Simulation summary

Calculations on ZnGaAlTe2Se2 in P1, #1 with r²SCAN+rVV10 yield a formation energy from the elements of -0.67 eV/atom.

With r²SCAN+U, we obtain for NiCoO3 in P-1, #2 a Ni 3d electron count per atom (filled states) of 8.2, a VBM-referenced center of mass of the occupied Ni 3d partial DOS of -2.91 eV, a Co 3d electron count per atom (filled states) of 6.9, a VBM-referenced center of mass of the occupied Co 3d partial DOS of -3.66 eV, an O 2p electron count per atom (filled states) of 5.0 and a VBM-referenced center of mass of the occupied O 2p partial DOS of -3.60 eV.

With DFT (r2SCAN), we obtain for Ti3Ir2Ga in P4/mmm an elastic constant C11 of 334 GPa, an elastic constant C12 of 74.3 GPa, an elastic constant C13 of 116 GPa, an elastic constant C33 of 253 GPa, an elastic constant C44 of 88.3 GPa and an elastic constant C66 of 63.4 GPa.

Calculations on SrPdIn in C2/m, #12 with DFT (r2SCAN) yield an atomic volume of 26.6 Å^3/atom.

Calculations on Sr2Ca3Si7 in P-62m, #189 with DFT (r2SCAN) yield an interband contribution to ε2 at 3 eV of 16 and an interband contribution to ε2 at 5 eV of 8.2.

Calculations on Mn2Fe3W(PO4)6 in R3 with r²SCAN+U yield a formation energy from the elements of -2.29 eV/atom.

Calculations on orthorhombic KGdF4 with r²SCAN shifted to the HSE06 gap yield an index of refraction for a-polarized light (589 nm) of 1.49, an index of refraction for b-polarized light (589 nm) of 1.50 and a refractive index at 589 nm for light polarized along c of 1.50.

With DFT (r2SCAN), we obtain for BaMgIrO6 in P312 an average spin moment per Ir atom including induced moments of 1 μ_B.

With DFT (r2SCAN), we obtain for the 119Sn Mössbauer resonance in Y6Zn5Sn in Cmmm, #65 a tin isomer shift referenced to SnO2 or CaSnO3 of 1.85 mm/s, a Sn quadrupole splitting of 0.19 mm/s, a principal EFG component Vzz at the Sn site of -2.23 ×10²¹ V/m² and a ηQ(Sn) of 0.55.

Calculations on PdPtSb in P4/nmm, #129 with DFT (r2SCAN) yield an interband contribution to ε2 at 3 eV of 11 and an interband contribution to ε2 at 5 eV of 7.7.

Calculations on MnS2 in Pnnm, #58 with DFT (r2SCAN) yield a Mn 3d electron count per atom (filled states) of 5.3, an occupied Mn 3d band center relative to the Fermi level of -3.69 eV, a S 3p electron count per atom (filled states) of 4.6 and an occupied S 3p band center relative to the Fermi level of -3.75 eV.

Calculations on Mg2Rh3In2 in R-3m, #166 with DFT (r2SCAN) yield a Re(ε) at 633 nm of -8.6 and a dielectric loss factor ε″ at 633 nm wavelength of 15.

With DFT (r2SCAN), we obtain for HfZrCo2Zn in Imm2, #44 an orbital-resolved DOS at EF for Hf 5d (eV⁻¹ per Hf atom) of 0.66, an orbital-resolved DOS at EF for Zr 4d (eV⁻¹ per Zr atom) of 0.73, an orbital-resolved DOS at EF for Co 3d (eV⁻¹ per Co atom) of 0.37 and an orbital-resolved DOS at EF for Zn 3d (eV⁻¹ per Zn atom) of 0.012.

Calculations on Ti2NiN in Cmcm with DFT (r2SCAN) yield an average partial charge on titanium by Bader partitioning of 1.48 e, an average partial charge on nickel by Bader partitioning of -1.08 e and an average partial charge on nitrogen by Bader partitioning of -1.88 e.

Calculations on HfZr2Rh2CuAl3 in Amm2, #38 with DFT (r2SCAN) yield a principal EFG component Vzz at the Hf site of 16.1 ×10²¹ V/m², a ηQ(Hf) of 0.04, a Hf NQCC (absolute value) of 1310 MHz, a position of the highest-frequency peak in the hafnium NQR spectrum of 281 MHz, a principal EFG component Vzz at the Zr site of 5.79 ×10²¹ V/m² and a ηQ(Zr) of 0.07.

With hybrid DFT (HSE06), we obtain for La2SiO4(CN2) in P2_1/c, #14 a calculated direct gap Eg^dir of 5.63 eV and a calculated band gap with SOC of 5.49 eV.

Calculations on HfAu4In in C2/m with DFT (r2SCAN) yield a Hf 5d electron count per atom (filled states) of 3.1, an occupied Hf 5d band center relative to the Fermi level of -3.44 eV, an Au 5d electron count per atom (filled states) of 9.6, an occupied Au 5d band center relative to the Fermi level of -5.23 eV, an In 5s electron count per atom (filled states) of 1.3 and an occupied In 5s band center relative to the Fermi level of -6.09 eV.

With DFT (r2SCAN), we obtain for Pt3Ag2Au in P-3m1 an orbital-resolved DOS at EF for Pt 5d (eV⁻¹ per Pt atom) of 0.57, an orbital-resolved DOS at EF for Ag 4d (eV⁻¹ per Ag atom) of 0.042 and an orbital-resolved DOS at EF for Au 5d (eV⁻¹ per Au atom) of 0.080.

Calculations on Pd4AuSe in C2/c, #15 with DFT (r2SCAN) yield a plasma frequency of 3.70 eV, a root-mean-square Fermi velocity of 3.92 ×10⁵ m/s, a bulk resistivity × electron mean free path of 15.1 ×10⁻¹⁶ Ω m², a minimum plasma frequency of 3.41 eV, a largest principal value of ωp of 4.14 eV and a best-axis ρλ of 13.3 ×10⁻¹⁶ Ω m².

Calculations on SbF5 in C2/c, #15 with r²SCAN+rVV10 yield a bulk/shear modulus ratio of 1.34, a longitudinal speed of sound of 3.14 km s⁻¹, a transverse elastic wave velocity vt of 1.92 km s⁻¹, a Debye sound velocity vD of 2.12 km s⁻¹, a ΘD of 266 K and a minimum lattice thermal conductivity of 0.69 W/m·K.

With r²SCAN with spin–orbit coupling, we obtain for RbCu2SbBr6 in R-3 a valence-band spin splitting Δv of 0.00 meV, a spin-splitting parameter α of the valence band of 0.00 eV Å, a CB spin splitting of 0.00 meV and a spin-splitting coefficient αCB of 0.00 eV Å.

With DFT (r2SCAN), we obtain for TiFeIrAl in F-43m, #216 an average volume of titanium atoms by Bader partitioning of 8.6 Å^3, an average volume of iron atoms by Bader partitioning of 14.1 Å^3, an average volume of iridium atoms by Bader partitioning of 24.9 Å^3 and an average volume of aluminum atoms by Bader partitioning of 5.0 Å^3.

Calculations on NaOsO3 in R3, #146 with DFT (r2SCAN) yield a cohesive energy per atom with spin-orbit coupling (SOC) of 4.83 eV/atom.

Calculations on Ti2RhPd in P4/mmm, #123 with DFT (r2SCAN) (remark: metallic, and in good metals electrons carry most of the heat) yield a bulk/shear modulus ratio of 2.91, a longitudinal speed of sound of 5.66 km s⁻¹, a transverse elastic wave velocity vt of 2.75 km s⁻¹, a Debye sound velocity vD of 3.09 km s⁻¹, a ΘD of 372 K and a minimum lattice thermal conductivity of 1.0 W/m·K.